Q: What does HSE06@PBE give for Ge₃N₄ (space group I4̄3d)?
A: The computed width of the largest electronic gap close to EF is 3.001 eV and the computed energy of the lowest unoccupied state relative to the highest occupied state is 3.001 eV.

Task: estimate the PBE0 result for In substituting for Pb (site 2 of 2) in Pb2SnTiO6 (space group R3m) (1 in 6) (remark: doubtful: the moment doesn't fit the electron count, so bands are partly filled on this k-mesh).
Answer: computed width of the largest electronic gap close to EF 0.772 eV, computed energy of the lowest unoccupied state relative to the highest occupied state 0.000 eV, net magnetic moment of the simulation cell (spin only) 0.778 μ_B and largest on-site spin moment 0.379 μ_B